Computed values

When C20H10O4 [P-1] is calculated with r2SCAN+rVV10 shifted to the HSE06 gap, the refractive index at long wavelengths is 1.93, the electronic permittivity is 3.72, the refractive index at 589 nm is 2.08, the birefringence at long wavelengths is 0.256, the birefringence at 589 nm is 0.317 and the onset of direct absorption at 1 per μm is 2.79 eV.
We ran r²SCAN on Ti2Ni2RhPtAl2 [P-4m2] and found that its energy of formation is -0.8 eV/atom.